First-principles data

* TiTa5S in P4/nmm, (001) surface: r2SCAN+rVV10 work function 4.3 eV
* TiTeSe4 in C2/m: optB86b-vdW volume 26 Å³ per atom
* Sr2ZnO2Cl2 in I4/mmm, gap: HSE06, wavelength: 589, thickness: 500: r2SCAN with independent particles and HSE06's gap, where absorption reaches 1 per μm (remark: by direct transitions alone, 1.98 eV above the indirect gap) photon energy at which absorption reaches 1 per μm 5.35 eV
* TlSrF5 in C2/c: r2SCAN+rVV10 density 6.96 g/cm³, energy above competing phases -1 meV/atom, cohesive energy 4.31 eV/atom
* La3Sc2Ge3 in P4/mmm: r2SCAN meta-GGA volume 28 Å³ per atom
* WS2: monolayer WS2 with 1 O and 2 H added, and 2 W removed, structure f2b846: our DFT code (PBEsol) energy from the start -1.54 eV
* LaCuS2 in P2_1/c: r2SCAN meta-GGA formation energy -1.7 eV per atom
* BaBe2N2 in I4/mcm: r2SCAN meta-GGA density 4.53 g/cm³, energy above competing phases -109 meV/atom, cohesive energy 4.99 eV/atom
* NV⁻ center in 3C-SiC with C at a side site under (+2, +1, 0)% strain: VASP (PBE) zero-field splitting D 1388 MHz, rhombic splitting E 508 MHz, contact coupling a of ¹³C at C1 40.5 MHz
* HO–Si(O)–Si–Br dimers: DFT (PBE) strain and crowding energy 0.78 eV per dimer, ionisation energy 5.46 eV
* LiLu2Ru in Fm-3m, (100) surface: r2SCAN+rVV10 surface energy 1.3 J/m²
* La2Ru in Fm-3m: DFT (PBE) formation energy -0.2 eV per atom
* boron nitride (BN) in F-43m, (110) surface: r2SCAN+rVV10 ionization potential 6.9 eV
* NaHf4P5 in C2/m, (31-2) surface: r2SCAN meta-GGA surface energy 0.8 J/m²
* Al2SeS2 in I4_1md: r2SCAN+rVV10 formation energy -1.2 eV per atom
* Tl primary knock-on atom in GaSb strained by +0.3%: PBEsol Born-Oppenheimer dynamics with relativistic knock-on kinematics least electron energy that displaces 429 keV